| Compound | System | Method | Remark | Result |
|---|---|---|---|---|
| bare Ru(0001) surface | C atom (bonded to O and 2 C, and to Ru of the surface; C-O 1.42 Å, C-C 1.44 to 1.50 Å, C-surface Ru 2.11 Å) of intact adsorbed hexafluoroacetylacetone (enol), surface coverage 0.99 nm⁻² | RPBE ΔSCF on r2SCAN+rVV10 geometries | not checked against measurements | core-level C 1s binding-energy shift (relative to C bonded to O and 2 C in gaseous Hhfac, 1.31, 1.36 and 1.52 Å from its heavy neighbours, after adding the adsorbate-free surface's work function) -3.30 eV |
| amorphous SiO2 with 4.1 OH groups/nm² | C atom (in a molecule with no bond to the surface; bonded to H and 2 N; C-N 1.33 Å) of intact adsorbed 1,2,4-triazole, surface coverage 0.69 nm⁻² | HSE06 ΔSCF on r2SCAN+rVV10 geometries | not checked against measurements; one small patch, and a learned potential made the glass; the surface is metastable, as it has a lower form | core-level C 1s binding-energy shift (relative to C bonded to H and 2 N in gaseous triazole, 1.32 and 1.34 Å from its heavy neighbours) 0.12 eV |